Simulation summary

Calculations on Au₄HfZr (#123) with r2SCAN yield a mean atoms-in-molecules (AIM) basin volume for Hf of 13.1 Å³, a mean atoms-in-molecules (AIM) basin volume for Zr of 13.5 Å³ and a mean atoms-in-molecules (AIM) basin volume for Au of 21.2 Å³.

With r2SCAN, we obtain for Ga₇La₂Ni (#99) a L* value of 81, a CIELAB a* of 0.00, a yellowness (b*) of 2 and a C*ab of 2.

With r2SCAN, we obtain for B₂BaO₆Pt (#148) a splitting of the top two valence bands of 0.12 eV.

Calculations on Hf₃Sn (#221) with r2SCAN yield a shortest Hf–Hf bond length of 3.12 Å and a nearest-neighbour Hf–Sn distance of 3.12 Å.